Calculated properties

At the HSE06 on r2SCAN geometries level, an O atom (bonded to 1 In, 1 Ga and 2 Zn; 2.94 Å from the defect) at an O vacancy holding one H (charge -1; as H on metal; the missing O was bonded to 1 In, 1 Ga and 1 Zn; nearest metals Ga at 1.8 Å, Zn at 2.0 Å, In at 2.5 Å, Zn at 3.0 Å and Zn at 3.3 Å) in amorphous indium gallium zinc oxide with an atomic ratio of In:Ga:Zn = 2:1:2 (remark: such values missed their lab check; a learned potential made the glass; it may ionize in a larger cell; metals trap two of the electrons, and in HSE06 such forms are almost never as stable as charge +1; includes a lasting rearrangement of the glass; the sign means little, as η is near 1) shows a quadrupole coupling C_Q of ¹⁷O of 2.26 MHz.
According to r2SCAN, an O atom (bonded to 2 Ga; to 3 Ga without the defect; 2.01 Å from the defect) at an O vacancy (charge +2; the missing O was bonded to 4 Ga; nearest metals Ga at 2.2 Å, Ga at 2.2 Å, Ga at 2.5 Å, Ga at 2.7 Å and Ga at 3.5 Å) in indium gallium oxide (amorphous, 1 In per 5 Ga) (remark: such values missed their lab check; a learned potential made the glass) has a quadrupole coupling C_Q of ¹⁷O of 5.60 MHz and a field-gradient asymmetry η of 0.85.
According to LAK on r2SCAN geometries, an O atom (bonded to 1 Ga and 3 Zn; 3.15 Å from the defect) at an O vacancy (charge +2; the missing O was bonded to 1 Ga and 3 Zn; nearest metals Zn at 2.0 Å, Zn at 2.3 Å, Zn at 2.5 Å, Ga at 3.2 Å and Ga at 3.2 Å) in gallium zinc oxide (amorphous, 1 Ga per 1 Zn) (remark: such values missed their lab check; a learned potential made the glass; includes a lasting rearrangement of the glass) has a quadrupole coupling C_Q of ¹⁷O of -2.15 MHz.
At the r2SCAN level, an O atom (bonded to 4 In; 3.87 Å from the defect) at an O vacancy (charge 0; the missing O was bonded to 1 In, 2 Ga and 1 Zn; nearest metals Zn at 1.5 Å, Ga at 1.7 Å, Ga at 2.3 Å, In at 2.4 Å and Ga at 3.7 Å) in amorphous InGaZnO₄ with a low mass density of 5.53 g cm⁻³ (remark: such values missed their lab check; a learned potential made the glass) shows a quadrupole coupling C_Q of ¹⁷O of -2.81 MHz and a field-gradient asymmetry η of 0.47.